Formula  Symmetry  Case  Functional  Remark  Result
TiCoCuAl  P4mm  (110) surface, 7.9 Å film  GGA-PBEsol  -  DOS near EF (about ±0.2 eV) 0.722 states/eV per atom
Cu2ICl  P-4m2  -  PET-OMat-S (machine-learned potential)  doubtful: the cell and its end members may not have kept one structure  energy of mixing ΔE_mix (reference states: CuI and CuCl, both in space group F-43m) 22.23 meV/atom
CoPdSi2  P21  (001) surface, 4.6 Å film  GGA-PBEsol  -  surface energy 1.2 J m⁻²
NaHg2  P6/mmm  (10-10) surface, 9.0 Å film  revPBE  -  workfunction 2.9 eV